compound & space group & system & functional & remark & result \\
\hline
AgBiAsI & R3m & neutral Bi-on-I antisite, 28-atom cell, from the pure elements & PW91 & doubtful: it includes the strain energy of another functional's geometry & formation energy E$_{f}$ 1.85 eV \\
SnPtS4 & P2/m & - & MACE-MPA-0+D3(BJ) (machine-learned potential) & - & G$_{VRH}$ 28.48 GPa; polycrystalline Young's modulus (Hill) 72.11 GPa; Voigt-Reuss-Hill Poisson ratio ν$_{VRH}$ 0.266 \\
ZnSiN2 & P3m1 & (11-20) surface, 6.1 Å film & PBE & - & conduction band minimum below the vacuum level 4.11 eV \\
tetragonal Na$_{4}$IrO$_{4}$ & I4/m, no. 87 & (001) surface, 4.8 Å film & r2SCAN & doubtful: it includes the strain energy of another functional's geometry & surface formation energy 0.39 J m⁻² \\